Task: estimate the r²SCAN with spin–orbit coupling result for Ag2HfTeO6 (R3).
Answer: valence spin splitting 20 meV and conduction spin splitting 0.00 meV

Q: What does r2SCAN give for VMoRh2 (Cmmm, orthorhombic)?
A: The elastic constant (C11) is 512 GPa, the elastic constant (C12) is 189 GPa, the elastic constant (C13) is 104 GPa, the elastic constant (C22) is 451 GPa, the elastic constant (C23) is 187 GPa and the elastic constant (C33) is 520 GPa.